Calculated properties

| crystal | symmetry | functional | result |
|---|---|---|---|
| Au₅La₈Rh | I4̄ | r2SCAN | number of 5d electrons per gold atom in filled states 9.5; occupied Au 5d band center relative to the Fermi level -5.11 eV |
| copper(II) metaarsenite | P4₂/mbc | r2SCAN | number of 2p electrons per oxygen atom in filled states 5.0; oxygen 2p band centre (filled states only, valence band top at zero) -3.98 eV |
| PtRu₂ | P3̄m1 | r2SCAN | number of 4d electrons per ruthenium atom in filled states 7.1; occupied Ru 4d band center relative to the Fermi level -3.18 eV; number of 5d electrons per platinum atom in filled states 8.9; occupied Pt 5d band center relative to the Fermi level -3.98 eV |
| Sc2Te3 | R-3 | r2SCAN+rVV10 | number of 3d electrons per scandium atom in filled states 1.7; scandium 3d band centre (filled states only, valence band top at zero) -2.52 eV; number of 5s electrons per tellurium atom in filled states 1.8; tellurium 5s band centre (filled states only, valence band top at zero) -10.99 eV; number of 5p electrons per tellurium atom in filled states 4.6; tellurium 5p band centre (filled states only, valence band top at zero) -2.57 eV |
| metavariscite-type InPO₄·2H₂O | - | r2SCAN | number of 5s electrons per indium atom in filled states 0.5; indium 5s band centre (filled states only, valence band top at zero) -6.07 eV; number of 5p electrons per indium atom in filled states 0.7; indium 5p band centre (filled states only, valence band top at zero) -4.19 eV; number of 1s electrons per hydrogen atom in filled states 0.4; hydrogen 1s band centre (filled states only, valence band top at zero) -6.54 eV |
| C₂SbSiTi₄ | P6̄m2 | r2SCAN | number of 3d electrons per titanium atom in filled states 2.9; occupied Ti 3d band center relative to the Fermi level -2.69 eV; number of 3p electrons per silicon atom in filled states 2.9; occupied Si 3p band center relative to the Fermi level -3.03 eV; number of 2p electrons per carbon atom in filled states 3.4; occupied C 2p band center relative to the Fermi level -3.67 eV |
| Hf6IrGa2 | P-62m | r2SCAN | number of 4p electrons per gallium atom in filled states 2.5; occupied Ga 4p band center relative to the Fermi level -2.33 eV |
| Bi₂CuKS₄ | Cmc2₁ | r2SCAN | number of 3p electrons per potassium atom in filled states 6.0; potassium 3p band centre (filled states only, valence band top at zero) -13.82 eV; number of 6s electrons per bismuth atom in filled states 1.9; bismuth 6s band centre (filled states only, valence band top at zero) -10.60 eV; number of 6p electrons per bismuth atom in filled states 2.2; number of 3d electrons per copper atom in filled states 9.8 |
| malayaite (CaO₅SiSn) | - | r2SCAN | number of 5s electrons per tin atom in filled states 0.6; tin 5s band centre (filled states only, valence band top at zero) -6.73 eV; number of 5p electrons per tin atom in filled states 0.9; tin 5p band centre (filled states only, valence band top at zero) -4.11 eV; number of 3p electrons per silicon atom in filled states 0.9; silicon 3p band centre (filled states only, valence band top at zero) -3.89 eV |
| GaHfRh₂ | I4/mmm | r2SCAN | number of 4d electrons per rhodium atom in filled states 8.3; occupied Rh 4d band center relative to the Fermi level -3.12 eV; number of 5d electrons per hafnium atom in filled states 2.9; occupied Hf 5d band center relative to the Fermi level -3.41 eV; number of 4s electrons per gallium atom in filled states 1.1; occupied Ga 4s band center relative to the Fermi level -7.49 eV |
| AuS₄TaTl₂ | Fddd | r2SCAN+rVV10 | number of 6s electrons per thallium atom in filled states 1.9; thallium 6s band centre (filled states only, valence band top at zero) -4.27 eV; number of 6p electrons per thallium atom in filled states 0.9; number of 5d electrons per gold atom in filled states 9.5; gold 5d band centre (filled states only, valence band top at zero) -3.54 eV; number of 5d electrons per tantalum atom in filled states 3.8 |
| LaYSc2 | Cmmm | r2SCAN | number of 3d electrons per scandium atom in filled states 1.7; occupied Sc 3d band center relative to the Fermi level -0.71 eV |
| (H₃O)₂SnCl₆·8H₂O | P2₁/c | r2SCAN+rVV10 | number of 5s electrons per tin atom in filled states 1.0; tin 5s band centre (filled states only, valence band top at zero) -7.63 eV; number of 5p electrons per tin atom in filled states 1.1; tin 5p band centre (filled states only, valence band top at zero) -2.90 eV; number of 2p electrons per oxygen atom in filled states 5.0; oxygen 2p band centre (filled states only, valence band top at zero) -3.87 eV |
| PuPoO4 | I41/amd | r2SCAN+U | number of 2p electrons per oxygen atom in filled states 4.8; oxygen 2p band centre (filled states only, valence band top at zero) -3.00 eV |
| Ni₁₂Sn₃W | P4/mmm | r2SCAN | number of 5d electrons per tungsten atom in filled states 5.0; occupied W 5d band center relative to the Fermi level -4.17 eV; number of 3d electrons per nickel atom in filled states 8.9; occupied Ni 3d band center relative to the Fermi level -2.22 eV; number of 5s electrons per tin atom in filled states 1.4; occupied Sn 5s band center relative to the Fermi level -8.88 eV |
| Mg2Ag3 | C2/m | r2SCAN | number of 4d electrons per silver atom in filled states 9.9; occupied Ag 4d band center relative to the Fermi level -5.19 eV |
| C₁₁H₉N₅S | P1̄ | r2SCAN+rVV10 | number of 3p electrons per sulfur atom in filled states 4.4; sulfur 3p band centre (filled states only, valence band top at zero) -1.51 eV |
| Sc4CoPt2Zn | R-3m | r2SCAN | number of 3d electrons per scandium atom in filled states 1.9; occupied Sc 3d band center relative to the Fermi level -2.36 eV; number of 3d electrons per cobalt atom in filled states 7.8; occupied Co 3d band center relative to the Fermi level -2.14 eV; number of 5d electrons per platinum atom in filled states 9.0; occupied Pt 5d band center relative to the Fermi level -3.97 eV |
| Ba2Sn3Bi4 | P-1 | r2SCAN+rVV10 | number of 6s electrons per bismuth atom in filled states 1.8; occupied Bi 6s band center relative to the Fermi level -10.62 eV; number of 6p electrons per bismuth atom in filled states 3.5; occupied Bi 6p band center relative to the Fermi level -2.11 eV |
| Co₆Cr₅Mn | Cmmm | r2SCAN | number of 3d electrons per chromium atom in filled states 5.2; occupied Cr 3d band center relative to the Fermi level -2.06 eV; number of 3d electrons per manganese atom in filled states 5.7; occupied Mn 3d band center relative to the Fermi level -2.43 eV; number of 3d electrons per cobalt atom in filled states 7.8; occupied Co 3d band center relative to the Fermi level -2.31 eV |
| AlHf₂Ru₃ | P4/mmm | r2SCAN | number of 5d electrons per hafnium atom in filled states 2.9; occupied Hf 5d band center relative to the Fermi level -2.65 eV; number of 4d electrons per ruthenium atom in filled states 7.4; occupied Ru 4d band center relative to the Fermi level -2.25 eV; number of 3p electrons per aluminum atom in filled states 2.0; occupied Al 3p band center relative to the Fermi level -3.41 eV |
| α-vanadium(IV) oxide sulfate | P4/n | r2SCAN+U+rVV10 | number of 3d electrons per vanadium atom in filled states 3.0; vanadium 3d band centre (filled states only, valence band top at zero) -3.28 eV; number of 3p electrons per sulfur atom in filled states 1.2; sulfur 3p band centre (filled states only, valence band top at zero) -7.72 eV; number of 2p electrons per oxygen atom in filled states 4.8; oxygen 2p band centre (filled states only, valence band top at zero) -4.21 eV |
| AgGa₄Sc | Immm | r2SCAN | number of 3d electrons per scandium atom in filled states 2.0; occupied Sc 3d band center relative to the Fermi level -1.84 eV; number of 4d electrons per silver atom in filled states 9.8; occupied Ag 4d band center relative to the Fermi level -5.11 eV; number of 4s electrons per gallium atom in filled states 1.1; occupied Ga 4s band center relative to the Fermi level -6.49 eV |
| H₂LaRh | P4/mmm | r2SCAN | number of 5d electrons per lanthanum atom in filled states 2.0; occupied La 5d band center relative to the Fermi level -3.24 eV; number of 4f electrons per lanthanum atom in filled states 0.2; occupied La 4f band center relative to the Fermi level -2.48 eV; number of 4d electrons per rhodium atom in filled states 8.4; occupied Rh 4d band center relative to the Fermi level -2.56 eV |